We ran ωB97X-V on the product complex of the gas-phase ligand exchange Mo(N(CH3)2)4 + AlCl3 → Mo(N(CH3)2)3Cl + Al(N(CH3)2)Cl2 (multiplicity = 1) (remark: spin-contaminated) and found that its Mo–N distance (bond broken in the reaction) is 2.34 Å, its bond order (Mayer) of the Mo–N bond broken on going from reactants to products is 0.39, its Al–Cl distance (bond broken in the reaction) is 4.85 Å, its bond order (Mayer) of the Al–Cl bond broken on going from reactants to products is 0.00, its Mo–Cl distance (bond formed in the reaction) is 2.38 Å and its Mo-Cl Mayer bond order (bond formed by the reaction) is 1.02.